1. iPrOH adsorbed on bare β-Mo2N(001), coverage 0.69 per nm², intact: r²SCAN+rVV10 (remark: the surface is metastable, as it has a lower form) shortest bond length between an O atom of the adsorbate and an Mo atom of the surface 2.26 Å, largest change in C-O bond length on adsorption 0.031 Å, largest change in C-C bond length on adsorption -0.010 Å
2. bare molybdenum(110), reaction [C4H4N]* + Mo(CO)6 → [C4H4N]Mo(CO)5* + CO at a full inhibitor layer of pyrrole (bound by pyrrole → C4H4N* + ½ H2; 4.6 per nm²), 1.54 nm² cell, gas at 10 Pa: transition-state theory on optB88-vdW//r²SCAN+rVV10 (remark: not checked against measurements; with estimated vibrations) common logarithm of the net per-site reaction rate in s⁻¹ at 150 °C, competition from other reactions ignored -6.5, common logarithm of the net per-site reaction rate in s⁻¹ at 250 °C, competition from other reactions ignored -6.0, common logarithm of the net per-site reaction rate in s⁻¹ at 350 °C, competition from other reactions ignored -5.5
3. fluorinated anatase TiO2(101), with 10.3 F per nm², reaction Ti(acac)3* + F* → Ti vacancy + TiF(acac)3(g) at a top Ti atom (originally bonded to 4 O and 2 F), 1.16 nm² cell: r²SCAN+rVV10 (remark: not checked against measurements; a state may be metastable; crowded by its periodic images) energy required for desorption of the etch product 3.51 eV
4. GaAs (F4̄3m, cubic), Sn_As at the ESF on the (111) plane, charge -1, relative to its site in the bulk on the polar fault's lower-energy side: HSE06 on r²SCAN geometries (VASP) (remark: not checked against measurements; uncertain by about 0.005 eV from the potential step across the fault) relative energy of the site with local cubic stacking 1.2 Å from the fault midplane on the cation-face side 0.004 eV, relative defect energy ΔE at a hexagonal (h) site 2.0 Å from the fault mid-plane towards the anion-polar face -0.009 eV
5. reaction Ni(tmeda)Cl2* + SiCl3* → Ni(tmeda)Cl* + SiCl4* on Si-terminated NiSi2(111), tmeda: tetramethylethylenediamine: RPBE//rev-vdW-DF2 (remark: close to its periodic image, so may depend on the cell's size; the path may rise further; only an estimate, as no saddle converged) ΔE‡ from the separately adsorbed reactants 0.94 eV
6. Σ99 (557)[1-10] symmetric tilt grain boundary in diamond-cubic Si: PBEsol (remark: not checked against measurements; a lower structure may exist; may depend on the cell's size) σGB (grain boundary energy) 0.409 J/m2
7. amorphous InGaZnO₄, Zn atom (neighbours O at 1.94, 1.95, 1.95 and 2.26 Å; nearest metal Zn at 3.15 Å; 2.22 Å from the defect) at an O vacancy (charge +2; the missing O was bonded to 2 Ga and 1 Zn; nearest metals Ga at 2.1 Å, Zn at 2.2 Å, Ga at 2.6 Å, Zn at 3.0 Å and In at 3.2 Å): r2SCAN (remark: such values missed their lab check; a learned potential made the glass) zinc-67 quadrupolar coupling C_Q 27.6 MHz, quadrupolar asymmetry parameter ηQ 0.06
8. oxidation of the Si–Si bond in the silicon cluster model Si(SiH₃)F₂–SiH₃ by aqueous peracetic acid, 3 further explicit waters, etchant at 1 mol/L, multistep oxidation: ωB97M-V/SMD//B3LYP-D4 (remark: this method missed its lab check) electronic energy of the reactant complex relative to the isolated reactants -34.8 kJ mol⁻¹, electronic energy of the first transition state (Si–O bond formation with hydrogen transfer) with respect to the isolated reactants -18.1 kJ mol⁻¹, relative electronic energy of the adduct intermediate (separated reactants set to zero) -29.2 kJ mol⁻¹, electronic energy of the second transition state relative to the separated reactants (Si-O forms, Si-Si breaks and O-O breaks) 4.1 kJ/mol, ΔE_elec of the product complex vs. separated reactants -595.8 kJ mol⁻¹
9. amorphous Al₂O₃ with 7.2 OH/nm², reaction O-H* + RuCpEt(CO)2 → O-RuEt(CO)2* + CpH (RuCpEt(CO)2 = dicarbonyl(cyclopentadienyl)(ethyl)ruthenium), 1.11 nm² cell, gas at 10 Pa: transition-state theory on r²SCAN+rVV10 (remark: this method missed its lab check on sticking probabilities; a higher saddle may lie on the way; one patch of a glass that a learned potential made; the slab has a lower form) base-10 logarithm of the reverse rate coefficient in s⁻¹ at 250 °C 8.4, log10 of the reaction probability per surface collision at 250 °C -8.4
10. gas-phase reaction Si(CH3)3(NHSi(CH3)3) + Si(OH)2(OSiH3)2 → Si(CH3)3(OSi(OH)(OSiH3)2) + Si(CH3)3(NH2), second reactant: a molecular model of a geminal silanol; surface modeled: silica: transition-state theory with Eckart tunneling on ωB97M-V//ωB97X-D3(BJ) (remark: not checked against measurements) log10(k∞/cm³ molecule⁻¹ s⁻¹) at 100 °C -26.1, log10(k∞/cm³ molecule⁻¹ s⁻¹) at 200 °C -24.5, log10(k∞/cm³ molecule⁻¹ s⁻¹) at 300 °C -23.4, log10(k∞/cm³ molecule⁻¹ s⁻¹) at 400 °C -22.7
11. the gas-phase oxidative addition CuCl + H2 → CuH2Cl: PBE0-D3(BJ)//ωB97X-D3(BJ) (remark: the same calculation in ωB97M-V missed its lab check on activation energies) H(TS) − H(separated reactants) at 298 K on the triplet (S = 1) surface 295.0 kJ mol⁻¹
12. the reaction P(CH3)3* → P(CH3)2* + CH3* on Cu(111): r²SCAN+rVV10//rev-vdW-DF2 (remark: not checked against measurements) ΔE of reaction with adsorbates at infinite separation 0.63 eV
13. the aqueous cleavage of the Al-O bond of Al(OH)F(H2O)-OAl(OH)2(H2O) (a cluster model of Al2O3) by F⁻, 3 further explicit waters, etchant at 1 mol/L, a path on which the metal first binds the new group: ωB97M-V/SMD//B3LYP-D4 (remark: this method missed its lab check; the metal has fewer neighbors than in many solids, so may react far more easily than its film; the metal may hold too few waters; ωB97M-V's barriers on metals are below measured ones; forms with a further bridge, which can be much lower, were left out) gas-phase ΔEel part of the activation Gibbs energy at 25 °C 48.4 kJ mol⁻¹, solvation part of ΔG_act (continuum model, T = 25 °C) -13.3 kJ mol⁻¹, ZPE contribution to ΔG‡ at 25 °C -6.1 kJ mol⁻¹, thermal enthalpy component of the free energy barrier at 25 °C -0.6 kJ mol⁻¹, entropic contribution (−TΔS‡) to the Gibbs free energy of activation at 25 °C -0.7 kJ mol⁻¹
14. (001)-oriented rock-salt MgO/BeO superlattice, 1 and 1 cation planes in turn, stress-free, space group P21: PBEsol (remark: not checked against measurements; the rock-salt cell is probably only metastable) calculated band gap 4.70 eV
15. H-covered 4H-SiC(000-1), reaction SiH4(g) + H* → SiH3* + H2(g) (exchange with a surface group; the molecule's Si atom gives one of its own H atoms to the leaving group, and takes the surface's) at a surface C atom, 0.98 nm² cell: RPBE//r²SCAN+rVV10 (remark: not checked against measurements) E(pre-reaction complex) − E(surface) − E(gas-phase reactant) 0.08 eV, E(separated products) − E(separated reactants) 0.27 eV, reaction energy ΔE from non-interacting reactants to adsorbed products, desorption not included 0.29 eV, gaseous product desorption energy -0.01 eV
16. gas-phase reaction AlMe3 + HF → AlMe2F + CH4: r²SCAN-D4//PBE0-D3(BJ) molar enthalpy of reaction, Δ_rH_m, at 298 K -201.0 kJ mol⁻¹
17. the gas-phase dissociation SnCl4(NCMe) → SnCl4 + MeCN, NCMe: acetonitrile: B2GP-PLYP-D3(BJ)//ωB97X-D3(BJ) (remark: not checked against measurements) 0 K bond dissociation energy 0.32 eV
18. RuAl(110) (clean surface), C atom (bonded to 3 H and C; 3.3 Å above the adsorbate-free surface's top heavy atom; one of 3 alike) of intact adsorbed Si(OEt)4, coverage 1.00 per nm²: r²SCAN ΔSCF on r²SCAN+rVV10 geometries (remark: not checked against measurements; at best metastable, as a reacted form is lower) core-level C 1s binding-energy shift (relative to C bonded to 3 H and C in gaseous Si(OEt)4, after adding the adsorbate-free surface's work function) -0.87 eV, initial-state part of the C 1s shift (relative to C bonded to 3 H and C in gaseous Si(OEt)4, after adding the adsorbate-free surface's work function) 1.36 eV, final-state (screening) part of the C 1s shift (relative to C bonded to 3 H and C in gaseous Si(OEt)4, after adding the adsorbate-free surface's work function) -2.23 eV
19. β-Si₃N₄(0001) slab carrying 6.0 OH and 6.0 NH surface groups per nm², reaction O-[C3H9Si]* + MoO2Cl2 → O-MoOCl2(O[C3H9Si])* at a full inhibitor layer of (dimethylamino)trimethylsilane (bound by SiMe3(NMe2) + H* → SiC3H9* + C2H7N; 2.0 per nm²), less one molecule per cell,, 1.50 nm² cell: r²SCAN+rVV10 (remark: an unconfirmed saddle; the slab has a lower form) qB(reacting Si, TS) from Bader charge analysis 3.00 e, qB(reacting Mo, TS) from Bader charge analysis 2.55 e
20. molecular O₂ at an interstitial site in a-In₂O₃, at a site beside a void where it rests at charge 0 as a triplet O2 molecule, with O bonded to no metal, and O bonded to no metal: r2SCAN (remark: a learned potential made the glass; not checked against measurements, and a related check on crystals missed; one site in one model; in a larger cell the conduction band may take its electrons) (0/2−) CTL below the CBM -0.13 eV, (0/−) CTL below the CBM 0.12 eV, (−/2−) CTL below the CBM -0.37 eV
21. ZrO₂ in the polar orthorhombic Pca2_1 structure with La replacing 3.12% and Y replacing 3.12% of the cations, charge-balanced by vacancies on 1.56% of the O sites, stress-free, one quasi-random Zr30LaYO63 cell: HSE06 (remark: not checked against measurements) arithmetic mean of the Voigt and Reuss bulk moduli 197 GPa, Hill average of the shear modulus, μH 100 GPa
22. single hydrogen adatom on the clean (001) face of tetragonal W₂N isostructural with β-Mo₂N: RPBE (remark: the same calculation in r2SCAN+rVV10 missed its lab check on barriers; the surface is metastable, as it has a lower form) Ed (hopping, easiest direction) 0.425 eV
23. amorphous Ga₂O₃, O atom (neighbours Ga at 1.81 Å (which has 5 O), Ga at 1.84 Å (4 O), Ga at 1.88 Å (5 O)), defect-free, quenched sample 1, 1 eV broadening, energy scale calibrated to ZnO's measured peak: LAK with a full core hole on r²SCAN geometries (remark: such values missed their lab check; a learned potential made the glass) photon energy at which the O K-edge absorption cross section first reaches 0.25 Mb 533.44 eV, centroid energy of the O K-edge absorption spectrum between 528 and 548 eV 538.91 eV, O K-edge XAS peak position (1st of 2 peaks) 535.2 eV, O K-edge absorption peak energy (2nd of 2 peaks) 537.6 eV
24. an isolated pair of neutral Ir and Bi atoms, lowest electronic state found, the interaction energy over the bare nuclei's repulsion: scalar-relativistic r²SCAN (remark: not checked against measurements; lacks spin-orbit coupling, which matters here) interatomic screening function at 1.2 Å separation 0.00209, interatomic screening function at 1.3 Å separation 0.00147, interatomic screening function at 1.4 Å separation 0.00102, interatomic screening function at 1.5 Å separation 0.000693, interatomic screening function at 1.6 Å separation 0.000448, interatomic screening function at 1.8 Å separation 0.000150